First-principles data

Formula  Symmetry  expt.  Theory  net spin moment [Bohr magnetons per atom]
cubic Sr₄Rh₇P₆  Im3̄m  -  DFT (r2SCAN)  0.00
orthoferrite EuFeO₃  Pnma  saturation moment per atom = 0.008 μB (orthoferrite, in a saturating field, weak ferromagnetic moment of canted antiferromagnet)  r2SCAN+U  1.20
WNi8Pt3  Pm  -  DFT (r2SCAN)  0.48
ZrCoZn2  Pmmn  -  DFT (r2SCAN)  0.00